First-principles data

At the DFT-PBEsol level, Sc2In2S in R-3m (-1.5% uniaxial strain along [11-20]) (remark: without LO-TO splitting) shows a top zone-centre optical mode of 378 cm-1. At the PET-MAD-S 1.6 (machine-learned potential) level, RuPt2AgAl2 in P-4m2 shows a G_VRH of 23.96 GPa, an isotropic Young's modulus in the Voigt–Reuss–Hill (VRH) scheme of 68.11 GPa, an elastic tensor component C11 of 159.9 GPa, an elastic tensor component C12 of 137.0 GPa, an elastic tensor component C13 of 133.5 GPa and an elastic tensor component C33 of 174.0 GPa. At the hybrid DFT (HSE06) level, Cu7Ge in Fm-3m, cubic shows a G_VRH of 53.95 GPa, an isotropic Young's modulus in the Voigt–Reuss–Hill (VRH) scheme of 141.9 GPa, an elastic tensor component C11 of 164.9 GPa, an elastic tensor component C12 of 109.5 GPa, an elastic tensor component C44 of 84.09 GPa and a Poisson's ratio νH in the Hill approximation of 0.315. According to DFT (r2SCAN), InVO4 in Cmcm has a G_VRH of 45.73 GPa, an isotropic Young's modulus in the Voigt–Reuss–Hill (VRH) scheme of 116.9 GPa, a Poisson's ratio νH in the Hill approximation of 0.278, a longitudinal wave speed cL in a polycrystal of 5.645 km/s and a polycrystalline shear wave velocity of 3.128 km/s.